{"formula": "open-framework Si (Si24)", "case": "biaxially strained by +3% in the (100) plane", "expt.": "unstrained Si (phase not stated): hole mass 0.16 m_e (smallest effective mass)", "xc": "DFT-PBE", "hole mass (harmonic mean over directions) [m_e]": 0.297, "energy relative to the unstrained cell [meV/atom]": 22.22, "mean in-plane stress, positive in tension [GPa]": 5.165}
{"formula": "GaP", "sg": "R-3m, no. 166", "case": "biaxially strained by +0.5% in the (11-20) plane", "expt.": "unstrained GaP (phase not stated): hole mass 0.6 m_e (4 K)", "xc": "DFT-PBEsol", "hole mass (harmonic mean over directions) [m_e]": 0.214, "energy relative to the unstrained cell [meV/atom]": 0.570, "mean in-plane stress, positive in tension [GPa]": 0.898}
{"formula": "BAl5P6", "sg": "Cm, no. 8", "xc": "rSCAN", "hole mass (harmonic mean over directions) [m_e]": 0.419}
{"formula": "ordered W0.25Mo0.75S1.5Se0.5", "sg": "Cm, no. 8", "case": "under 4 GPa", "xc": "PBE+D3(BJ)", "hole mass (harmonic mean over directions) [m_e]": 0.647}